{"formula": "Ti3NiIr2InAl2", "sg": "Amm2", "xc": "DFT (r2SCAN)", "first-neighbor distance r(Ni–Al) [Å]": 2.40, "first-neighbor distance r(Ni–In) [Å]": 2.57, "first-neighbor distance r(Ti–Ni) [Å]": 2.59, "first-neighbor distance r(Ti–Ir) [Å]": 2.60}
{"formula": "TiTa3Fe8", "sg": "R3m", "xc": "DFT (r2SCAN)", "first-neighbor distance r(Fe–Fe) [Å]": 2.41, "first-neighbor distance r(Ta–Fe) [Å]": 2.83, "first-neighbor distance r(Ti–Fe) [Å]": 2.83}
{"formula": "Hf2W4Al3C3", "sg": "C2/c", "xc": "DFT (r2SCAN)", "first-neighbor distance r(W–C) [Å]": 2.06, "first-neighbor distance r(Hf–C) [Å]": 2.33, "first-neighbor distance r(Al–Al) [Å]": 2.68}
{"formula": "MgRhAl₁₁", "sg": "C2/m, no. 12", "xc": "DFT (r2SCAN)", "first-neighbor distance r(Rh–Al) [Å]": 2.57, "first-neighbor distance r(Al–Al) [Å]": 2.59, "first-neighbor distance r(Mg–Al) [Å]": 3.19}
{"formula": "Sr₂ZrPd₃Sb₄", "sg": "P4̄m2, no. 115", "xc": "DFT (r2SCAN)", "first-neighbor distance r(Pd–Sb) [Å]": 2.70, "first-neighbor distance r(Zr–Sb) [Å]": 2.83, "first-neighbor distance r(Sr–Pd) [Å]": 3.48}
{"formula": "Mn₃Te₂Se₄", "sg": "P3m1, no. 156", "xc": "r2SCAN+rVV10", "first-neighbor distance r(Mn–Se) [Å]": 2.49, "first-neighbor distance r(Mn–Te) [Å]": 2.69}
{"formula": "Ce₃Ag₄Sn₄", "sg": "Immm, no. 71", "xc": "DFT (r2SCAN)", "first-neighbor distance r(Ag–Sn) [Å]": 2.77, "first-neighbor distance r(Ce–Sn) [Å]": 3.27, "first-neighbor distance r(Ce–Ag) [Å]": 3.33}
{"formula": "ScCoSn₂", "sg": "Cmcm, no. 63", "xc": "DFT (r2SCAN)", "first-neighbor distance r(Co–Sn) [Å]": 2.62, "first-neighbor distance r(Sc–Co) [Å]": 2.80}
{"formula": "Sc2Pd8As", "sg": "P4/mmm", "xc": "DFT (r2SCAN)", "first-neighbor distance r(Pd–As) [Å]": 2.50, "first-neighbor distance r(Sc–Pd) [Å]": 2.78, "first-neighbor distance r(Pd–Pd) [Å]": 2.80}
{"formula": "Cu₂TeCl₂", "sg": "P1̄, no. 2", "xc": "r2SCAN+rVV10", "first-neighbor distance r(Cu–Cl) [Å]": 2.27, "first-neighbor distance r(Cu–Te) [Å]": 2.51}
{"formula": "K2CaP4O12", "sg": "I-4", "xc": "DFT (r2SCAN)", "first-neighbor distance r(P–O) [Å]": 1.48, "first-neighbor distance r(Ca–O) [Å]": 2.37, "first-neighbor distance r(K–O) [Å]": 2.73}
{"formula": "CrNp₈S₁₇", "sg": "C2/m, no. 12", "xc": "DFT (r2SCAN)", "first-neighbor distance r(Cr–S) [Å]": 2.34, "first-neighbor distance r(Np–S) [Å]": 2.72}
{"formula": "Ba₂Au₂In", "sg": "Cmmm, no. 65", "xc": "DFT (r2SCAN)", "first-neighbor distance r(Au–Au) [Å]": 2.94, "first-neighbor distance r(Au–In) [Å]": 3.04, "first-neighbor distance r(Ba–Au) [Å]": 3.33}
{"formula": "Sr₆Cu₃P₅", "sg": "P4₂mc, no. 105", "xc": "r2SCAN+rVV10", "first-neighbor distance r(Cu–P) [Å]": 2.13, "first-neighbor distance r(Sr–P) [Å]": 2.87}
{"formula": "La2GdSbO7", "sg": "Imma", "xc": "DFT (r2SCAN)", "first-neighbor distance r(Sb–O) [Å]": 1.99, "first-neighbor distance r(Gd–O) [Å]": 2.27, "first-neighbor distance r(La–O) [Å]": 2.32}
{"formula": "InGa₂UBr₈", "sg": "P2/m, no. 10", "xc": "r2SCAN+rVV10", "first-neighbor distance r(In–Br) [Å]": 2.58, "first-neighbor distance r(U–Br) [Å]": 2.89, "first-neighbor distance r(Ga–Br) [Å]": 2.96}
{"formula": "SrCaNi", "sg": "P2₁/m, no. 11", "xc": "r2SCAN+rVV10", "first-neighbor distance r(Ni–Ni) [Å]": 2.34, "first-neighbor distance r(Ca–Ni) [Å]": 2.86, "first-neighbor distance r(Sr–Ni) [Å]": 3.06}
{"formula": "PbSc₂(SeO₃)₄", "sg": "P1, no. 1", "xc": "DFT (r2SCAN)", "first-neighbor distance r(Se–O) [Å]": 1.68, "first-neighbor distance r(Sc–O) [Å]": 2.05, "first-neighbor distance r(Pb–O) [Å]": 2.52}
{"formula": "Cs₂CeCo₂O₆", "sg": "R3̄m, no. 166", "xc": "r2SCAN+U", "first-neighbor distance r(Co–O) [Å]": 1.76, "first-neighbor distance r(Ce–O) [Å]": 2.26, "first-neighbor distance r(Cs–O) [Å]": 3.24}
{"formula": "FrCrBr₃", "sg": "C2/m, no. 12", "xc": "r2SCAN+U+rVV10", "first-neighbor distance r(Cr–Br) [Å]": 2.54, "first-neighbor distance r(Fr–Br) [Å]": 3.79}
{"formula": "La₂NF₂", "sg": "P3̄m1, no. 164", "xc": "r2SCAN+rVV10", "first-neighbor distance r(La–F) [Å]": 2.51, "first-neighbor distance r(La–N) [Å]": 2.62}
{"formula": "LaRhAu₂", "sg": "P4/mmm, no. 123", "xc": "DFT (r2SCAN)", "first-neighbor distance r(Au–Au) [Å]": 2.94, "first-neighbor distance r(La–Rh) [Å]": 2.94}
{"formula": "Ca₄MgAl₃", "sg": "Pbcm, no. 57", "xc": "DFT (r2SCAN)", "first-neighbor distance r(Al–Al) [Å]": 2.73, "first-neighbor distance r(Mg–Al) [Å]": 2.82, "first-neighbor distance r(Ca–Al) [Å]": 3.15}
{"formula": "Sr2CaLaS4", "sg": "P2/m", "xc": "r2SCAN+rVV10", "first-neighbor distance r(Ca–S) [Å]": 2.89, "first-neighbor distance r(La–S) [Å]": 2.92, "first-neighbor distance r(Sr–S) [Å]": 2.96}